{"compound": "Li₃Ca₂SbO₆", "space_group": "C2/m", "method": "DFT-r2SCAN", "total magnetic moment per atom [μB per atom]": 0.00}
{"compound": "Ba₂SnS₄", "space_group": "P2₁/c", "system": "temperature: 300", "method": "DFT-PBEsol", "c-axis lattice thermal conductivity at 300 K (BTE, PBEsol) [W/m-K]": 0.61}
{"compound": "(210)-oriented dinickel boride surface", "space_group": "Pnma", "system": "no spin", "method": "DFT-r2SCAN", "work function Φ [eV]": 5.18}
{"compound": "TaMn₃Pd₁₂", "space_group": "P4/mmm", "method": "r2SCAN, with independent particles", "248 nm k value of the film": 2.36, "real part of the film's complex refractive index at 248 nm": 1.28}